Calculated properties

Ru(EtCp)2 adsorbed on bare Rh(111) (coverage 1.01 per nm², intact) was studied in rev-vdW-DF2 (remark: partly dissociated, with a bond stretched by over 18%), where its shortest bond from adsorbate Ru to surface Rh equals 2.54 Å.